Calculated properties

We ran r²SCAN on monoclinic BaCaPtAs2 (C2/m, no. 12) and found that its volume is 26 Å³/atom.
We ran r²SCAN on hexagonal Ru7C (P-6m2, no. 187) (no spin) and found that its volume is 13 Å³/atom.
When tetragonal Sr2HfGeO6 (I4122, no. 98) is calculated with r²SCAN, the volume is 12 Å³/atom.
We ran r²SCAN on trigonal Mn4Fe3Se8 (P-3m1, no. 164) and found that its volume is 19 Å³/atom.
We ran r2SCAN+rVV10 on Ag2InAs (P4/nmm) and found that its volume is 20 Å³/atom.
When triclinic SrIn2WTe6 (P1, no. 1) is calculated with r²SCAN, the volume is 35 Å³/atom.
When cubic MnFe (Pm-3m, no. 221) is calculated with r²SCAN, the volume is 13 Å³/atom.
When tetragonal Cs3PrN2 (P-421m, no. 113) is calculated with r²SCAN, the volume is 61 Å³/atom.
We ran r²SCAN on MgSnN2 (I-42d) and found that its volume is 14 Å³/atom.
We ran r²SCAN on monoclinic Zr2Cr3Bi (P21/m, no. 11) and found that its volume is 19 Å³/atom.
We ran r²SCAN on tetragonal Be13C5N2 (I-4m2, no. 119) and found that its volume is 7 Å³/atom.
We ran r²SCAN on monoclinic YMgAuO3 (Cm, no. 8) and found that its volume is 14 Å³/atom.